Formula & Symmetry & System & Method & Remark & E_surf [J/m^2] \\
\hline
InGaAlAs3 & Imm2, no. 44 & (100) facet, t_film = 8.2 Å & DFT-PBE & doubtful: it includes the strain energy of another functional's geometry & 0.54 \\
BCT-zinc oxide & - & (100) facet, t_film = 11.0 Å & DFT-PBE & doubtful: it includes the strain energy of another functional's geometry & 0.61 \\